{"formula": "ordered K0.5Li1.5PaS3", "sg": "#12", "xc": "r²SCAN shifted to the HSE06 gap", "computed onset above band gap [eV]": 0.13, "onset of direct absorption at 10 per μm [eV]": 2.07, "direct absorption at 589 nm [per μm]": 18, "efficiency of an ideal solar cell 0.5 μm thick by direct absorption [%]": 18.1}
{"formula": "TlAgTeBr6", "sg": "#149", "xc": "r²SCAN+rVV10 shifted to the HSE06 gap", "computed onset above band gap [eV]": 0.26, "onset of direct absorption at 10 per μm [eV]": 2.97, "direct absorption at 589 nm [per μm]": 0.00, "efficiency of an ideal solar cell 0.5 μm thick by direct absorption [%]": 9.6}
{"formula": "Ag2MnSiSe4", "sg": "Pmn21", "xc": "r²SCAN+rVV10 shifted to the HSE06 gap", "computed onset above band gap [eV]": 0.17, "onset of direct absorption at 10 per μm [eV]": 3.15, "direct absorption at 589 nm [per μm]": 0.72, "efficiency of an ideal solar cell 0.5 μm thick by direct absorption [%]": 18.3}
{"formula": "Pb3TcO6", "sg": "#36", "xc": "r²SCAN+rVV10 shifted to the HSE06 gap", "computed onset above band gap [eV]": 0.15, "onset of direct absorption at 10 per μm [eV]": 2.56, "direct absorption at 589 nm [per μm]": 2.2, "efficiency of an ideal solar cell 0.5 μm thick by direct absorption [%]": 19.0}
{"formula": "Li2SrRu2O7", "sg": "I4/mmm", "xc": "r²SCAN shifted to the HSE06 gap", "computed onset above band gap [eV]": 0.36, "onset of direct absorption at 10 per μm [eV]": 2.62, "direct absorption at 589 nm [per μm]": 0.84, "efficiency of an ideal solar cell 0.5 μm thick by direct absorption [%]": 16.7}
{"formula": "AgScPaS4", "sg": "#74", "xc": "r²SCAN shifted to the HSE06 gap", "computed onset above band gap [eV]": 0.10, "onset of direct absorption at 10 per μm [eV]": 3.85, "direct absorption at 589 nm [per μm]": 5.0, "efficiency of an ideal solar cell 0.5 μm thick by direct absorption [%]": 27.6}
{"formula": "Li2TiN2", "sg": "#164", "xc": "r²SCAN shifted to the HSE06 gap", "computed onset above band gap [eV]": 0.70, "onset of direct absorption at 10 per μm [eV]": 2.68, "direct absorption at 589 nm [per μm]": 0.00, "efficiency of an ideal solar cell 0.5 μm thick by direct absorption [%]": 7.3}
{"formula": "Fe3NbV2(PO4)6", "sg": "#146", "xc": "r²SCAN+U shifted to the HSE06 gap", "computed onset above band gap [eV]": 0.15, "onset of direct absorption at 10 per μm [eV]": 1.87, "direct absorption at 589 nm [per μm]": 0.59, "efficiency of an ideal solar cell 0.5 μm thick by direct absorption [%]": 21.2}
{"formula": "NaIn2PuI6", "sg": "R3", "xc": "r²SCAN+rVV10 shifted to the HSE06 gap", "computed onset above band gap [eV]": 0.19, "onset of direct absorption at 10 per μm [eV]": 4.29, "direct absorption at 589 nm [per μm]": 0.00, "efficiency of an ideal solar cell 0.5 μm thick by direct absorption [%]": 10.9}
{"formula": "LaAgNb2O7", "sg": "#119", "xc": "r²SCAN shifted to the HSE06 gap", "computed onset above band gap [eV]": 1.84, "onset of direct absorption at 10 per μm [eV]": 4.85, "direct absorption at 589 nm [per μm]": 0.00, "efficiency of an ideal solar cell 0.5 μm thick by direct absorption [%]": 0.7}
{"formula": "FePdBr6", "sg": "#12", "xc": "r²SCAN+U+rVV10 shifted to the HSE06 gap", "computed onset above band gap [eV]": 0.17, "onset of direct absorption at 10 per μm [eV]": 1.61, "efficiency of an ideal solar cell 0.5 μm thick by direct absorption [%]": 26.9}
{"formula": "Pr4O4Se3", "sg": "#38", "xc": "r²SCAN shifted to the HSE06 gap", "remark": "4f levels left out", "computed onset above band gap [eV]": 0.16, "onset of direct absorption at 10 per μm [eV]": 2.49, "direct absorption at 589 nm [per μm]": 0.00, "efficiency of an ideal solar cell 0.5 μm thick by direct absorption [%]": 13.8}
{"formula": "KTi2Br6", "sg": "#12", "xc": "r²SCAN+U+rVV10 shifted to the HSE06 gap", "computed onset above band gap [eV]": 0.00, "onset of direct absorption at 10 per μm [eV]": 0.86, "direct absorption at 589 nm [per μm]": 0.21, "efficiency of an ideal solar cell 0.5 μm thick by direct absorption [%]": 13.1}
{"formula": "ordered BiSeI0.5Cl0.5", "sg": "#156", "xc": "r²SCAN shifted to the HSE06 gap with spin–orbit coupling", "computed onset above band gap [eV]": 0.05, "onset of direct absorption at 10 per μm [eV]": 1.74, "direct absorption at 589 nm [per μm]": 14, "efficiency of an ideal solar cell 0.5 μm thick by direct absorption [%]": 26.7}
{"formula": "LiPuVF6", "sg": "#163", "xc": "r²SCAN+U shifted to the HSE06 gap", "computed onset above band gap [eV]": 0.01, "onset of direct absorption at 10 per μm [eV]": 2.73, "direct absorption at 589 nm [per μm]": 0.00, "efficiency of an ideal solar cell 0.5 μm thick by direct absorption [%]": 5.6}
{"formula": "rutile VO2", "sg": "#136", "xc": "r²SCAN+U shifted to the HSE06 gap", "computed onset above band gap [eV]": 0.24, "onset of direct absorption at 10 per μm [eV]": 2.49, "direct absorption at 589 nm [per μm]": 0.00, "efficiency of an ideal solar cell 0.5 μm thick by direct absorption [%]": 16.7}
{"formula": "AgAl5Te8", "sg": "C2", "xc": "r²SCAN+rVV10 shifted to the HSE06 gap", "computed onset above band gap [eV]": 0.65, "onset of direct absorption at 10 per μm [eV]": 2.92, "direct absorption at 589 nm [per μm]": 0.61, "efficiency of an ideal solar cell 0.5 μm thick by direct absorption [%]": 14.1}
{"formula": "LiCaYS3", "sg": "#12", "xc": "r²SCAN shifted to the HSE06 gap", "computed onset above band gap [eV]": 0.83, "onset of direct absorption at 10 per μm [eV]": 3.74, "direct absorption at 589 nm [per μm]": 0.00, "efficiency of an ideal solar cell 0.5 μm thick by direct absorption [%]": 3.4}
{"formula": "Hg(PF6)I", "sg": "#1", "xc": "r²SCAN+rVV10 shifted to the HSE06 gap", "computed onset above band gap [eV]": 0.60, "onset of direct absorption at 10 per μm [eV]": 3.49, "direct absorption at 589 nm [per μm]": 0.00, "efficiency of an ideal solar cell 0.5 μm thick by direct absorption [%]": 1.9}
{"formula": "Zn2AuInS4", "sg": "#121", "xc": "r²SCAN shifted to the HSE06 gap", "computed onset above band gap [eV]": 0.04, "onset of direct absorption at 10 per μm [eV]": 3.05, "direct absorption at 589 nm [per μm]": 4.7, "efficiency of an ideal solar cell 0.5 μm thick by direct absorption [%]": 28.5}
{"formula": "Ce5C2Cl9", "sg": "#2", "xc": "r²SCAN+U shifted to the HSE06 gap", "computed onset above band gap [eV]": 0.01, "onset of direct absorption at 10 per μm [eV]": 2.56, "direct absorption at 589 nm [per μm]": 0.00, "efficiency of an ideal solar cell 0.5 μm thick by direct absorption [%]": 13.5}
{"formula": "Li2MgZrTe4", "sg": "#10", "xc": "r²SCAN+rVV10 shifted to the HSE06 gap", "computed onset above band gap [eV]": 0.02, "onset of direct absorption at 10 per μm [eV]": 1.84, "direct absorption at 589 nm [per μm]": 34, "efficiency of an ideal solar cell 0.5 μm thick by direct absorption [%]": 13.7}
{"formula": "MgCr3(SO4)3(SeO4)3", "sg": "#1", "xc": "r²SCAN+U shifted to the HSE06 gap", "computed onset above band gap [eV]": 0.04, "onset of direct absorption at 10 per μm [eV]": 1.50, "direct absorption at 589 nm [per μm]": 3.3, "efficiency of an ideal solar cell 0.5 μm thick by direct absorption [%]": 30.0}
{"formula": "C16H12BClN2", "sg": "#4", "xc": "r²SCAN+rVV10 shifted to the HSE06 gap", "computed onset above band gap [eV]": 0.40, "onset of direct absorption at 10 per μm [eV]": 3.20, "direct absorption at 589 nm [per μm]": 0.00, "efficiency of an ideal solar cell 0.5 μm thick by direct absorption [%]": 5.4}